At the r2SCAN ΔSCF on r2SCAN+rVV10 geometries level, a C atom (in C4H10O2Sb; bonded to 3 H and C; one of 2 alike) of the adsorbed product of the step Si-H* + Sb(OEt)3 → Si-Sb(OEt)2* + EtOH on Si(100)-(2×1):H with H–Si–Si–H dimers (coverage 0.85 per nm²) (remark: its lab check passed, but had no case like this; the product may have lower forms; less sure, as electrons probably drifted into a level that the hole pulls down) shows a C 1s core ionization energy (relative to the vacuum level of the surface with no adsorbate, calibrated using one experimental peak) of 289.42 eV.
According to r2SCAN+rVV10, the reaction Cd* + F* + CH3OH(g) → Cd(OCH3)* + HF(g) at a top Cd atom (originally bonded to 7 F) on CdF2 (111) (1.50 nm² cell) (remark: not checked against measurements; a state may be metastable) has a ΔE of ligand uptake of 0.30 eV.
At the HSE06 level, the yttrium–yttrium complex (Y_{La}–Y_{La}) in hexagonal lanthanum oxide (charge -1, spin 1/2, about C1 symmetry, nucleus: La with 7 O at 2.31 to 2.77 Å, 6.65 Å from the atom with the most spin) (remark: the defect's images may have set the spin's place; the isotropic part lacks core polarization) shows a principal ¹³⁹La hyperfine coupling of smallest magnitude of 14.5 MHz, a middle eigenvalue of the ¹³⁹La hyperfine interaction tensor (ordered by absolute value) of 15.1 MHz and a ¹³⁹La A-tensor principal component (largest in magnitude) of 15.6 MHz.
At the DD-PBE0 on HSE06 geometries level, Si on Zr's site next to a vacancy of O in monoclinic ZrO2 (space group P21/c) (charge +1, spin 1/2, on the O site with 3 Zr at a mean 2.09 Å, about C1 symmetry, nucleus: O with 4 Zr at 2.16 to 2.35 Å, 5.96 Å from the atom with the most spin) (remark: this charge is never the stable one) shows an a_iso(¹⁷O) of -18.4 MHz, an A_dip(¹⁷O) (A∥ = A_iso + 2A_dip) of -1.30 MHz, an oxygen-17 quadrupole coupling constant (QCC) of -1.16 MHz and a spin density integrated over the atom's Voronoi cell of 0.013 electrons.
At the PBE0-D3(BJ)//ωB97X-D3(BJ) level, the gas-phase dissociative ionization e⁻ + Ti(tBu)(OMe)3 → Ti(OMe)3⁺ + tBu + 2 e⁻ (remark: not checked against measurements) shows a 0 K thermochemical threshold energy of 8.56 eV.
At the ωB97M-V/C-PCM//B3LYP-D4 level, the cleavage of the Y–O bond by HF in water for the YF2(H2O)-OY(OH)2(H2O) cluster model of Y2O3 (3 further explicit waters, etchant at 1 mol/L, a path on which the metal first binds the new group) (remark: this method missed its lab check; the change with temperature is unreliable; the metal has fewer neighbors than in many solids, so may react far more easily than its film; the metal may hold too few waters; ωB97M-V's barriers on metals are below measured ones; forms with a further bridge, which can be much lower, were left out) shows a log10 of the per-bond transition state theory rate in s⁻¹ at 80 °C in 1 M etchant of 4.3.
At the HISS level, a tungsten-for-titanium substitution in rutile titanium dioxide (net spin 0 μB at charge +2 and 1 μB at charge +1) (remark: depends on the cell's size; from an extrapolated curve; such values missed their lab check) shows a relaxation energy in charge state +1, from the equilibrium geometry of charge state +2 of 1.11 eV and a Huang-Rhys parameter for charge state +1, from the relaxed geometry of charge state +2 of 25.
According to ωB97X-D3(BJ), the transition state of the gas-phase ligand exchange Co(acac)2 + SiCl4 → Co(acac)Cl + SiCl3OC(CH3)(CHC(CH3)(O)) (quartet path, step 1 of 2; acac: acetylacetonate) has a Si–O separation for the bond created by the reaction of 2.40 Å and a Mayer bond order (MBO) of the Si–O bond created during the reaction of 0.19.